* Mo2C (dimolybdenum carbide) in Pbcn, orthorhombic, Mo-site Mn (Mn_Mo), chemical potentials bounded by the elemental phases or spontaneous vacancy formation, competing compounds not considered: RPBE on r2SCAN geometries (remark: not checked against measurements) solution energy (Mo-rich, Mn from bulk Mn) 0.41 eV, solution energy (C-rich, Mn from bulk Mn) 0.13 eV
* GaAlAs2:Si (P-4m2, 12.5% of Al sites, [Si] = 1.4×10²¹ cm⁻³), long-range-ordered alloy, regularly spaced neutral dopants, constrained to the pristine r2SCAN cell, no SO coupling: LAK on r2SCAN geometries (remark: not checked against measurements; the sampled k-points may miss some valleys) Fermi level above the conduction band edge 0.444 eV
* alpha-Al2O3 in R-3c, Hf on Al's site next to Zr on Al's site, charge -1, spin 1/2, about C1 symmetry, nucleus: Hf with 6 O at 2.06 to 2.21 Å, part of the defect, 2.56 Å from the atom with the most spin: PBEsol on HSE06 geometries net spin on the atom (in its Voronoi cell) 0.269 electrons
* SiHCl3* → SiHCl2* + Cl* on Ni-precovered Ni/Si-terminated NiSi(111) (7.8 Ni/nm²), surface cell area 1.16 nm²: RPBE//rev-vdW-DF2 (remark: an adsorbed state may be short-lived; only an estimate, as no saddle converged) reverse activation barrier from the separately adsorbed products 1.28 eV
* ClF3 adsorbed on bare Ni(111), coverage 1.20 per nm², reacted: split into Cl (on Ni) and 3 × F (on Ni), 3 Cl-F bonds opened: r2SCAN+rVV10 (remark: this method missed its lab check) reactive adsorption energy from the gas (negative if exothermic) -10.65 eV
* monoclinic gallium(III) oxide, Ga-site Ir (Ir_Ga), charge +1, spin 1/2, on the Ga site with 6 O at a mean 2.00 Å, about Cs symmetry, nucleus: Ga with 6 O at 1.91 to 2.14 Å, 3.13 Å from the atom with the most spin, mean of 2 alike: r2SCAN on HSE06 geometries quadrupole coupling eQVzz/h of ⁶⁹Ga 10.6 MHz, net spin on the atom (in its Voronoi cell) 0.002 electrons
* monoclinic HfO2 in P21/c, Si on Hf's site next to Si on Hf's site, net spin 0 μB at charge -2 and 1 μB at charge -3, in a metastable form at charge -2: DFT-r2SCAN (remark: one charge is never the lowest (negative U); the pair isn't bound at some charges; one charge would lose its carrier to a band; this method missed its lab check) transition level above valence band (-2/-3) 4.59 eV, transition level below conduction band (-2/-3) 0.00 eV
* amorphous In-Zn oxide (In:Zn = 5:1), O atom (bonded to 4 In; 2.99 Å from the defect) (the higher in coupling of 2 such) at an O vacancy with one H 2.8 Å away (charge -1; as H on metal; the missing O was bonded to 2 In and 1 Zn; the metals nearest to the vacant site are In at 1.8 Å, Zn at 1.9 Å, In at 2.5 Å, Zn at 2.7 Å and In at 3.6 Å): DFT-r2SCAN (remark: such values missed their lab check; a learned potential made the glass; it may ionize in a larger cell; metals trap two of the electrons, and in HSE06 such forms are almost never as stable as charge +1) quadrupole coupling C_Q of ¹⁷O 2.28 MHz, field-gradient asymmetry η 0.87
* gas-phase adduct of IrCl(CO)3 with H2O2 preceding protonolysis to Ir(OOH)(CO)3 and HCl, S = 0: PW6B95-D3(BJ)//ωB97X-D3(BJ) (remark: not checked against measurements) enthalpy at 298 K relative to the separated reactants -21.8 kJ/mol
* Si (silicon), S-Te pair (S_Si–Te_Si), charge +1, spin 1/2, about Cs symmetry, nucleus: Te with 3 Si at 2.56 to 2.57 Å, part of the defect, 4.04 Å from the atom with the most spin: DFT-HSE06 (remark: probably depends on the cell's size; sensitive to the k-mesh; the isotropic part lacks core polarization; in a test radical the isotropic part was over 25% off the all-electron value) principal ¹²⁵Te hyperfine value (smallest in size) -720 MHz, principal ¹²⁵Te hyperfine value (middle in size) -722 MHz, principal ¹²⁵Te hyperfine value (largest in size) -741 MHz
* α-cristobalite SiO2(101) with 4.9 single silanols per nm², band of the Si-O stretch of OH bonded to Si (mixed with the motion of the slab's own bonds; 3 modes per cell) at the reacting site after the step O-H* + HfI4 → O-HfI3* + HI, 1.6 nm² cell: HSE06-D3(BJ) (remark: not checked against measurements; the product may have lower forms) infrared intensity (per cell, field normal to the surface) 45 km/mol
* gallium zinc oxide (amorphous, 5 Ga per 1 Zn), O atom (bonded to 2 Ga and 1 Zn; 3.68 Å from the defect) at interstitial H (charge -1; as a hydroxyl; nearest metals Zn at 2.5 Å, Ga at 2.5 Å, Ga at 2.5 Å, Ga at 2.6 Å and Ga at 2.8 Å): DFT-r2SCAN (remark: not checked against measurements; a learned potential made the glass; metals trap two of the electrons; includes a lasting rearrangement of the glass; without the cell's charged background, about 0.2 eV higher per unit of positive charge; with the core hole its sign may differ) initial-state O 1s binding-energy shift (relative to its element's mean in the defect-free film) -0.13 eV, initial-state O 1s binding-energy shift (relative to the same atom without the defect) -0.21 eV
* MoOBr* → MoBr* + O* step on Mo3Si(110) with Si termination and 8.9 O per nm² preadsorbed, surface cell area 1.35 nm²: harmonic transition-state theory on RPBE//rev-vdW-DF2 (remark: the surface itself rearranges; the layer has a lower arrangement that the search missed; the layer rearranges into a higher form than its reference, and a lower one may exist) log10 of the forward rate constant in s⁻¹ (200 °C) 5.7, log10 of the forward rate constant in s⁻¹ (300 °C) 7.0, log10 of the forward rate constant in s⁻¹ (400 °C) 7.9
* gallium zinc oxide (amorphous, 1 Ga per 1 Zn), Zn atom (bonded to 4 O at 1.91 to 2.14 Å), sample 8, generated by quenching, no defect introduced: DFT-r2SCAN (remark: such values missed their lab check; a learned potential made the glass) quadrupole coupling C_Q of ⁶⁷Zn 28.6 MHz, field-gradient asymmetry η 0.57
* reaction Rh(acac)(CO)2* → Rh(acac)(CO)* + CO* on Rh(111) precovered with 7.6 CO per nm², 1.57 nm² cell, acac: acetylacetonate: harmonic transition-state theory on optB88-vdW//rev-vdW-DF2 (remark: the same calculation in rev-vdW-DF2 missed its lab check on clean surfaces' barriers; may be too fast, as any rise to the separated fragments isn't counted) log10 of the forward rate constant in s⁻¹ (200 °C) 10.1, log10 of the forward rate constant in s⁻¹ (300 °C) 10.7, log10 of the forward rate constant in s⁻¹ (400 °C) 11.1, log10 of the reaction probability per collision from the gas (300 °C, if the layer doesn't block it) 0.0
* hydroxylated anatase TiO2(001) surface (4.7 terminal OH/nm²), Cl atom (bonded to Mo; accepting an H bond from O; one of 4 alike) of intact adsorbed MoOCl4, 0.78 nm⁻² coverage: r2SCAN ΔSCF on r2SCAN+rVV10 geometries (remark: its lab check passed, but had no case like this; the real surface's full reconstruction is left out) core-level Cl 2p3/2 binding energy (from the vacuum level of the adsorbate-free surface, calibrated to one measured line) 204.40 eV
* cleavage of the Si-N bond in Si(NHSiH3)F2-NHSiH3 (Si3N4 cluster model) by aqueous F⁻ in the presence of NH4⁺, 3 extra explicit H2O, [preassociated etchant] = 1 M, associative mechanism: PBE0-D3(BJ)/SMD//B3LYP-D4 (remark: this method missed its lab check) Gibbs energy of the reactant complex relative to the separated reactants (25 °C) 19.1 kJ/mol, Gibbs energy of the first transition state relative to the separated reactants (Si-F forms, 25 °C) 31.5 kJ/mol, Gibbs energy of the first intermediate relative to the separated reactants (adduct, 25 °C) -5.9 kJ/mol, Gibbs energy of the second transition state relative to the separated reactants (H transfer, 25 °C) 22.5 kJ/mol, Gibbs energy of the second intermediate relative to the separated reactants (adduct, 25 °C) 13.6 kJ/mol, Gibbs energy of the third transition state relative to the separated reactants (Si-O forms, 25 °C) 50.0 kJ/mol
* reaction Al(iPr-amd)(CH3)* → Al(iPr-amd)* + CH3* on Co(0001), iPr-amd: N,N'-diisopropylacetamidinate: RPBE//rev-vdW-DF2 (remark: this method puts whole depositions too far uphill) reaction energy (each species adsorbed separately) -0.73 eV
* indium gallium oxide (amorphous, 3 In per 1 Ga), O atom (bonded to 4 In; 2.45 Å from the defect) at interstitial H (charge +1; as a hydroxyl; nearest metals Ga at 2.2 Å, In at 2.6 Å, In at 2.6 Å, In at 2.7 Å and In at 2.7 Å): LAK on r2SCAN geometries (remark: such values missed their lab check; a learned potential made the glass; the sign means little, as η is near 1) quadrupole coupling C_Q of ¹⁷O -2.07 MHz
* Zn-on-Hf substitutional defect near the amorphous HfO2/amorphous In3GaZn2O8 heterointerface, 5.4 Å deep in the a-HfO2 layer measured from interface 1, bonded to 6 O: DFT-r2SCAN (remark: one site in one model; a metastable level in HSE06; involves a charge at which the stack's own anions bond to each other; the same calculation in HSE06 missed its lab check) transition level above valence band of amorphous In3GaZn2O8 (0/-1) 0.54 eV
* slab model of the orthorhombic Pca21 ZrO2 (010) surface (free-standing, 6 cation layers), polar c axis, 2×1 cell, bare, Si-doped with 1 Si replacing Zr per 54 Å² cell, dopants in the second cation layer: LDA on r2SCAN+rVV10 geometries (remark: not checked against measurements) solution energy (taking up α-cristobalite and giving off monoclinic ZrO2) 0.418 eV per Si, change on doping in the vacuum-level step (face near the dopants minus far face) -0.28 eV
* bare AlN(10-10) surface, Cl atom (bonded to 2 Al of the surface) of reacted Si2Cl6 (split into Cl4Si2 (on Al and N) and 2 × Cl (on Al)), 1.08 nm⁻² coverage: r2SCAN ΔSCF on r2SCAN+rVV10 geometries (remark: not checked against measurements; other products may be lower) core-level Cl 2p3/2 binding-energy shift (relative to Cl bonded to Si in gaseous Si2Cl6) -2.01 eV, initial-state part of the Cl 2p3/2 shift (relative to Cl bonded to Si in gaseous Si2Cl6) -0.43 eV, final-state (screening) part of the Cl 2p3/2 shift (relative to Cl bonded to Si in gaseous Si2Cl6) -1.58 eV
* (Mg, Ti) co-doped layered hexagonal AlN with 16.7% Mg and 16.7% Ti on the cation sites, layers held flat, in-plane lattice fixed to that of wurtzite (0001) at +3% biaxial strain, one Al32Mg8Ti8N48 special quasirandom structure: DFT-PBEsol (remark: not checked against measurements) lattice constant a 3.289 Å, lattice constant c 4.276 Å
* cubic ZnS (F-43m) with Al on 6.25% of the Zn sites (1.6×10²¹ cm⁻³), periodic array of neutral dopants, at the undoped r2SCAN lattice, no spin-orbit coupling: HSE06 on r2SCAN geometries (remark: this method missed its lab check) theoretical change in the band gap (undoped host with as many electrons in jellium) -0.174 eV